Br2Cl2In2Sn (No. 12)
functional: SCAN+rVV10
atomic volume: 31.8 Å³ per atom